Task: estimate the r2SCAN+rVV10 result for NaMn2Te4 [R-3m].
Answer: magnetisation 0.45 T and spin polarisation at Fermi level 68 %